crystal  system  method  remark  (-3/-4) charge transition level above the VBM of 4H-SiC [eV]
Si vacancy near the interface of a SiO2 layer on 4H-SiC(1-100)  distance to interface 1: 2.8 Å, within 4H-SiC, site coordination: 4 C  TASK  one site in one model; one charge is only metastable; the same calculation in HSE06 missed its lab check  3.20